1. NbRu2Fe(110) slab (space group P4/mmm), 11.0 Å thick film: mBEEF work function 4.7 eV
2. Ta2NbCN2(11-20) slab (space group P3m1), 8.9 Å thick film: hybrid DFT (HSE06) work function 4.5 eV